compound; space group; system; theory; remark; result
Fe3Pt2; -; (001)-oriented slab, ~9 Å slab cut parallel to {100} of the cubic parent structure, with Ru occupying the outermost Fe sites; LDA; -; net spin moment 0.66 μB per atom
NaCa3Bi2H; Immm; (010) face, d_slab = 9.4 Å; LDA; -; electron affinity (EA) 1.94 eV
Sr2YSbO6; R-3; -; PBEsol; doubtful; mh* (harmonic average over directions) 3.542 mₑ
Ba3Sc2BiO9; P-3m1; Sr substituting for Ba (site 2 of 2), 1 in 6; rev-vdW-DF2; doubtful: it includes the strain energy of another functional's geometry; ΔE_sub 0.27 eV